Simulation summary

Calculations on C6H6CuN5 [Pmmn, no. 59] with r2SCAN+rVV10 (remark: elastically unstable) yield an elastic constant C44 of 7.5 GPa, an elastic constant C55 of -1.1 GPa and an elastic constant C66 of 1.6 GPa.